First-principles data

r2SCAN meta-GGA predicts that a native O interstitial paired with an Al atom occupying a Ga lattice site in InGaZnO₄ (IGZO) (P2/m) (Ga and Zn ordered in rows, charge -2, C1 symmetry, atom: the defect's O, with 1 Ga and 2 Zn as neighbours) (remark: the structure may be metastable in r2SCAN) has a largest principal self-force constant with all other atoms frozen of 21.2 eV/Å², a middle eigenvalue of the on-site force-constant matrix with all other atoms held fixed of 12.4 eV/Å² and an on-site force constant along the softest direction (all other atoms fixed) of 10.3 eV/Å².
r2SCAN meta-GGA gives a S atom occupying an O lattice site in bixbyite indium oxide (Ia3̄) (charge 0, C1 symmetry, atom: the defect's S, with 4 In and 2 O as neighbours) a largest principal self-force constant with all other atoms frozen of 23.7 eV/Å², a middle eigenvalue of the on-site force-constant matrix with all other atoms held fixed of 11.3 eV/Å² and an on-site force constant along the softest direction (all other atoms fixed) of 9.33 eV/Å².
r2SCAN meta-GGA gives Mg on Hf's site next to N on O's site in HfZrO4 (Pc) (polar orthorhombic phase, Hf and Zr in alternate (001) planes, charge +3, at a 3-fold site of O, C1 symmetry, atom: the defect's N, with 2 O, 1 Hf and 1 Mg as neighbours) a largest principal self-force constant with all other atoms frozen of 55.7 eV/Å², a middle eigenvalue of the on-site force-constant matrix with all other atoms held fixed of 51.4 eV/Å² and an on-site force constant along the softest direction (all other atoms fixed) of 9.82 eV/Å².
r2SCAN meta-GGA gives a Si atom occupying a Ga lattice site paired with a Be atom occupying a Ga lattice site in zincblende gallium arsenide (F4̄3m) (charge 0, Cs symmetry, atom: the defect's Si, with 4 As as neighbours) a largest principal self-force constant with all other atoms frozen of 12.1 eV/Å², a middle eigenvalue of the on-site force-constant matrix with all other atoms held fixed of 11.8 eV/Å² and an on-site force constant along the softest direction (all other atoms fixed) of 11.6 eV/Å².
r2SCAN meta-GGA predicts that an O atom occupying a N lattice site paired with an O atom occupying a N lattice site in wurtzite aluminum nitride (P6₃mc) (charge -2, C1 symmetry, atom: the defect's O with the longer distance to its nearest Al, with 3 Al as neighbours) has a largest principal self-force constant with all other atoms frozen of 32.3 eV/Å², a middle eigenvalue of the on-site force-constant matrix with all other atoms held fixed of 20.0 eV/Å² and an on-site force constant along the softest direction (all other atoms fixed) of 8.00 eV/Å².
r2SCAN meta-GGA predicts that C on S's site next to C on S's site in 2H-MoS2 (P63/mmc) (2H polytype, at the measured lattice, charge 0, D3h symmetry, atom: one of the defect's two C, with 1 C and 3 Mo as neighbours) has a largest principal self-force constant with all other atoms frozen of 18.6 eV/Å², a middle eigenvalue of the on-site force-constant matrix with all other atoms held fixed of 18.3 eV/Å² and an on-site force constant along the softest direction (all other atoms fixed) of 15.9 eV/Å².
r2SCAN meta-GGA predicts that an interstitial H atom paired with a vacancy on the Ga sublattice in cubic gallium antimonide (charge -2, C3v symmetry, atom: the defect's H, with 1 Sb as neighbours) has a largest principal self-force constant with all other atoms frozen of 13.5 eV/Å², a middle eigenvalue of the on-site force-constant matrix with all other atoms held fixed of 0.54 eV/Å², an on-site force constant along the softest direction (all other atoms fixed) of 0.53 eV/Å² and a harmonic zero-point energy difference (H minus D) of 48 meV.
r2SCAN meta-GGA predicts that a Si atom occupying a Ga lattice site paired with a Li atom occupying a Ga lattice site in monoclinic gallium oxide (charge +1, at a 4-fold site of Ga, C1 symmetry, atom: the defect's Si, with 4 O as neighbours) has a largest principal self-force constant with all other atoms frozen of 49.5 eV/Å², a middle eigenvalue of the on-site force-constant matrix with all other atoms held fixed of 38.3 eV/Å² and an on-site force constant along the softest direction (all other atoms fixed) of 35.7 eV/Å².